First-principles data

At the hybrid DFT (HSE06) level, tetragonal CaPtP (I41md, #109) shows a lowest ω_opt(Γ) (< 0 if imaginary) of 90.74 cm^-1.

According to PET-OMAD-S (machine-learned potential), trigonal HfTaNb2C2 (P3m1, #156) has a K_0 of 182 GPa.

At the SCAN0 level, tetragonal CsCd4P2As (P4/mmm, #123) shows a calculated VBM–CBM gap of 1.86 eV.

At the optB88-vdW level, Ba3Sr4O7 (Immm) (-1.2% uniaxial strain along [001]) shows a calculated lowest direct bandgap of 2.521 eV.

At the DFT (PBEsol) level, tetragonal Na3CuCl4 (I-42m, #121) shows a c33 of 23.63 GPa, a c44 of 6.18 GPa, a Poisson's ratio (Hill) of 0.426, a longitudinal wave velocity of the polycrystalline aggregate of 3.596 km s⁻¹, a transverse wave speed c_T in a polycrystalline solid of 1.288 km s⁻¹ and an elastic Debye temperature θ_D of 146.8 K.

According to AM05, monoclinic MgPt2Si2 (C2/m, #12) has a calculated VBM–CBM gap of 0.00 eV.

At the DFT-LDA level, marcasite-type NiSe2 (Pnnm) shows a density of states within about 0.2 eV of the Fermi energy of 0.594 states/eV per atom.

At the DFT (PBEsol) level, Ca2SeF2 (I4/mmm) shows a reciprocal of the direction-averaged inverse hole effective mass of 0.682 m_e, a Voigt–Reuss–Hill shear modulus of 28.52 GPa, an isotropic Young's modulus in the Voigt–Reuss–Hill (VRH) scheme of 74.65 GPa, a c11 of 140.7 GPa and a c12 of 24.78 GPa.